Compound, Symmetry, System, Theory, Remark, γ_surf [J/m²]
MnP-type WP, Pnma, (210) surface, r²SCAN, -, 1.8
trigonal CdCl2, P-3m1, (10-13) surface plane, r²SCAN+rVV10, -, 0.3
orthorhombic Zn3Te2S, Cmc21, (100) surface plane, r²SCAN, -, 0.3
Y3AlC3, Pnma, (001) surface, r²SCAN, -, 1.2
orthorhombic MgGeN2, Pna21, (010) surface plane, r²SCAN, -, 1.9
orthorhombic Ba2Re2O9, Pnma, (110) surface plane, r²SCAN, -, 0.4
trigonal Ni2Cr2Ge2O9, P-3c1, (0001) surface plane, r²SCAN+U, -, 1.6
monoclinic Pb2Te7O16, C2, (31-1) surface plane, r²SCAN, -, 0.3
Nb6IrSi, Pm-3, (111) surface, r²SCAN, -, 2.4
monoclinic ZnGa2GeN4, Pc, (010) surface plane, r²SCAN, -, 1.6
tetragonal GaGe6As, I-42m, (114) surface plane, r²SCAN, -, 0.9
L12 Fe3Pt, Pm-3m, (111) surface, r²SCAN, -, 2.1
tetragonal Mn3Co4Ge, I4/mmm, (112) surface plane, r²SCAN, -, 2.2
Na2CaTi3W3FeCo5As9, Cm, "(10-1) surface, no spin", r²SCAN, may be polar, 1.4
(SF3)(BF4), P213, (210) surface, r²SCAN+rVV10, -, 0.1
trigonal Er2Hg3Ga, P3m1, (10-11) surface plane, r²SCAN, perhaps lowered by a distortion, 1.1